{"compound": "TlMgGaF6", "space_group": "No. 74", "method": "r2SCAN shifted to the HSE06 gap", "threshold energy for direct absorption of 1 per micrometer [eV]": 6.73, "calculated energy difference ΔE (absorption onset minus band gap) [eV]": 0.02, "threshold energy for direct absorption of 10 per micrometer [eV]": 6.75, "linear absorption coefficient (direct transitions, 589 nm) [per μm]": 0.00, "theoretical maximum power conversion efficiency of a 0.5 μm thick solar cell from direct absorption [%]": 0.0}
{"compound": "Mn2NiPtN", "space_group": "No. 123", "method": "r²SCAN", "Drude plasma energy ħΩ_p [eV]": 4.04, "root-mean-square Fermi velocity [×10⁵ m/s]": 5.04, "electrical resistivity times electron MFP [×10⁻¹⁶ Ω m²]": 15.6, "ħω_p,min [eV]": 3.35, "largest principal plasma frequency [eV]": 5.15, "ρ × λ (best axis) [×10⁻¹⁶ Ω m²]": 9.77}
{"compound": "Ti8PtAu3", "space_group": "No. 123", "method": "r²SCAN", "3d orbital population per Ti atom (occupied states)": 2.9, "occupied Ti 3d band center relative to the Fermi level [eV]": -1.55, "5d orbital population per Pt atom (occupied states)": 8.9, "occupied Pt 5d band center relative to the Fermi level [eV]": -4.42, "5d orbital population per Au atom (occupied states)": 9.6, "occupied Au 5d band center relative to the Fermi level [eV]": -5.36}
{"compound": "ZrCoIn5", "space_group": "No. 123", "method": "r²SCAN", "remark": "metallic, and in good metals electrons carry most of the heat", "K/μ": 2.22, "longitudinal elastic wave velocity (v_l) [km s⁻¹]": 4.21, "S-wave velocity V_S [km s⁻¹]": 2.23, "Debye velocity [km s⁻¹]": 2.50, "θ_Debye [K]": 270, "lower limit of lattice thermal conductivity [W m-1 K-1]": 0.64}